Simulation summary

niobium subnitride (P-31m, no. 162), point defect Si_i
functional: r2SCAN
remark: not checked against measurements; a lower, disordered structure isn't counted; it pushes an atom of N off its site
solution energy of Si relative to bulk Si: 3.22 eV